We ran HSE06-D3(BJ)//r2SCAN+rVV10 with a ωB97M-V cluster correction on the reaction Si-H* + MoO2Cl2 → Si-MoO2Cl* + HCl (ligand exchange on a hydrogen-ended surface) on Si(110) saturated with one H on every outermost Si atom (1.25 nm² cell) (remark: not checked against measurements) and found that its transition-state energy relative to the adsorbed state is 1.87 eV, its relative energy of the transition state (zero = separated reactants) is 1.43 eV, its reverse barrier height with respect to the products in their adsorbed state is 1.02 eV and its overall activation energy, largest rise from any state to a later one, with desorption included is 1.87 eV.
We ran optB88-vdW//rev-vdW-DF2 on CH2CCH(ads) → CH2C(ads) + CH(ads) on mixed-terminated (N/Ti) TiN(100) (remark: not checked against measurements) and found that its ΔEr (each adsorbed species calculated separately) is 1.70 eV.
When ZnCl2 adsorbed on fluorinated bixbyite In2O3(111), with 10.1 F per nm² (coverage 0.56 per nm², intact) is calculated with r2SCAN+rVV10 (remark: one of several forms of this termination), the adsorption-induced deformation energy of the surface is 0.88 eV, the E_def(adsorbate) is 0.81 eV, the interaction energy of the strained adsorbate and surface in the distortion/interaction analysis is -3.82 eV, the dispersion component of the adsorption energy from the nonlocal correlation functional is -0.38 eV, the ΔZPE of adsorption is 0.03 eV and the highest harmonic ν̃ of the adsorbate is 393 cm-1.
When WBr5 on W(110) is calculated with optB88-vdW//rev-vdW-DF2 (remark: the same calculation in rev-vdW-DF2 missed its lab check on binding energies; some starts fell apart, so it may be short-lived), the G_ads (harmonic), 10 Pa, 200 °C is -4.48 eV, the G_ads (harmonic), 10 Pa, 300 °C is -4.19 eV and the G_ads (harmonic), 10 Pa, 400 °C is -3.90 eV.
When CaTl3 in Pm-3m (r2SCAN structure) is calculated with LAK, the Fermi velocity averaged over the Fermi surface is 11.0 ×10⁵ m/s.
We ran LC-ωPBE-D3(BJ)/SMD//B3LYP-D4 on oxidative attack by peroxyacetic acid on the Si–H bond of Si(OH)2F-H in aqueous medium (3 further explicit waters, etchant at 1 mol/L, an alternative to the lowest path found, multistep oxidation) (remark: this method missed its lab check) and found that its activation free energy at 25 °C (largest rise from the reactants or any earlier minimum) is 121.5 kJ mol⁻¹.
When surface decomposition of CH3CC* to CH2CC* + H* on the Si termination of NbSi2(10-12) is calculated with rev-vdW-DF2 (remark: this method missed its lab check), the activation barrier relative to the adsorbed reactant is 1.17 eV.
We ran TASK on a Ge dangling bond backed by two Si and one Ge near the interface of SiO2 on relaxed Si0.5Ge0.5(001) (1.4 Å into the Si0.5Ge0.5 from interface 1) (remark: one site in one model; the same calculation in HSE06 failed its lab check on Si and SiC) and found that its (0/-1) charge transition level above the VBM of Si0.5Ge0.5 is 0.51 eV.
When the wet-etch step in which aqueous OH⁻ with N(CH3)4⁺ cleaves the Ge-Ge bond of GeH2(GeH3)-GeH3 (cluster model of Ge) (3 further explicit waters, etchant at 1 mol/L, its parts already together, direct path with no adduct) is calculated with LC-ωPBE-D3(BJ)/SMD//B3LYP-D4 (remark: this method missed its lab check; the change with temperature is unreliable; ωB97M-V's barriers for Ge and SiGe are far above those from measured etch rates), the per-bond log10 TST rate (rate in s⁻¹) for 1 M preassociated etchant at T = 80 °C is -4.5.
We ran transition-state theory on rev-vdW-DF2//r2SCAN+rVV10 on H2 adsorbed on β-Si3N4(0001) with 6.0 OH and 6.0 NH per nm², carrying the product of O-H* + MoOF4 → O-MoOF3* + HF (1.50 nm² cell, gas at 10 Pa) (remark: not checked against measurements; the precursor's own reaction is doubtful; the slab has a lower form) and found that its log₁₀ of the equilibrium fractional surface coverage of the undissociated molecule at 250 °C, reactions excluded is -8.1.
We ran ωB97M-V//ωB97X-D3(BJ) on the gas-phase NbBr5 + Al(CH3)2Cl ligand-exchange product complex before dissociation into NbBr4Cl and Al(CH3)2Br (singlet) (remark: not checked against measurements) and found that its ΔH_298 with respect to the isolated reactants is -87.2 kJ mol⁻¹.
When the O-site N dopant in amorphous InGaZnO (In/Ga/Zn = 1/4/1) (at an O site originally bonded to Ga at 1.88 Å, Ga at 1.89 Å, Ga at 2.00 Å) is calculated with r2SCAN (remark: a learned potential made the glass; not checked against measurements, and a related check on crystals missed; a single hole may be bound too weakly; one site in one model; may include the glass's own relaxation), the transition level ε(0/-) measured down from the CBM is 1.23 eV and the acceptor ionization energy (0/-) is 0.66 eV.